r2SCAN predicts that Y3Rh2AgIn3 (space group P-62m, hexagonal) has a shear modulus of 32.3 GPa, a Young's modulus of 86.9 GPa, a Poisson ratio of 0.35, a density of 7.85 g/cm³, a hydrostatic bulk modulus of 94.8 GPa and a universal anisotropy index of 1.0. r²SCAN+rVV10 gives PdSb2S4 (space group P2_1/c, monoclinic) a bulk over shear modulus of 2.04, a longitudinal sound speed of 3.39 km/s, a transverse sound speed of 1.84 km/s, a mean sound speed of 2.06 km/s, a Debye temperature of 215 K and a minimum lattice thermal conductivity of 0.48 W/(m K).